Simulation summary

Formula  Space group  Theory  Remark  Highest zone-center phonon [cm⁻¹]
NaCeSe2  R-3m, no. 166  GGA-PBEsol  without LO-TO splitting  172
AgCu2VSe4  P-42m, no. 111  PBEsol+U  without LO-TO splitting  345
EuCuGe3  I4mm, no. 107  GGA-PBEsol  without LO-TO splitting  241
LaAu2ZnSi  I-4m2  PET-OMat-S (machine-learned potential)  without LO-TO splitting  252